First-principles data

Crystal	Space group	System	Method	Remark	Result
Rb2TaSI5	I4mm	on the lattice of Rb2TaSBr5	rSCAN	-	calculated E$_{gap}$ 0.84 eV
NbAgCo3Ni	R3m	+0.75% biaxial strain in the (0001) plane	PBEsol	without LO-TO splitting	highest phonon wavenumber at q = 0 (without LO–TO splitting) 388 cm^-1
ordered Hg$_{0.25}$Cd$_{0.75}$S	R3m	on the lattice of HgZn3S4	r²SCANh	-	calculated E$_{g}$ (direct) 1.823 eV
Bi2 La1 Li3	P$\bar{3}$m1	-	HSE06	-	calculated E$_{gap}$ 0.30 eV